compound & system & functional & remark & wave number (harmonic) [cm-1] \\
\hline
(101) surface of α-cristobalite SiO$_{2}$ with 4.9 Q³ silanols/nm² & loss peak (mostly the O-H stretch of hydrogen-bonded OH bonded to Si; the higher in wavenumber of 2 such) in the infrared difference spectrum (after less before, reacting groups only, field normal to the surface, 20 cm-1 line width) of the step Ge-O-H* + HfCl4 → Ge-O-HfCl3* + HCl (earlier: GeCl4 binds at O-H and loses Cl as HCl, then H2O replaces the grafted group's Cl with OH, releasing HCl (three times)), A$_{cell}$ = 1.6 nm² & r²SCAN+rVV10 & such values missed their lab check in r2SCAN+rVV10; the product may have lower forms & 3620 \\